Q: What does RPBE//r2SCAN+rVV10 give for the etch step (*O)3Si(OH) + H2O(g) + H2O(g) → (*O)2Si(OH)2 + *OH + H2O(g) (H2O breaking the Si-O back bond, with a second H2O as the proton's relay) on α-cristobalite SiO2(101) at 4.9 NH2/nm² (1.63 nm² cell) (remark: not checked against measurements; the surface is metastable, as it has a lower form)?
A: The co-adsorption energy of both molecules before reaction (negative if bound) is -0.45 eV, the reaction energy (from the separated reactants to the separated products) is 1.21 eV, the reaction energy (from the separated reactants to the separated products, at the best site found) is 0.39 eV and the reaction energy (from the separated reactants to the adsorbed products, before desorption) is 1.20 eV.

Task: estimate the rev-vdW-DF2//r2SCAN+rVV10 result for the reaction N-Ta(NMe2)4* + NH3 + NH3 → N-Ta(NH2)(NMe2)3* + HNMe2 + NH3 (co-reactant's ligand exchange; following N-H* + Ta(NMe2)5 → N-Ta(NMe2)4* + HNMe2; the grafted Ta is bonded to one NH of the surface) on NH2/NH-terminated β-Si3N4(0001) (6.0 and 6.0 nm⁻², respectively) (1.50 nm² cell) (remark: not checked against measurements).
Answer: co-adsorption energy of both molecules before reaction (negative if bound) -0.42 eV, reaction energy (from the separated reactants to the separated products) -0.01 eV, reaction energy (from the separated reactants to the separated products, at the best site found) -0.15 eV, reaction energy (from the separated reactants to the adsorbed products, before desorption) -0.58 eV and desorption energy of both gaseous products 0.57 eV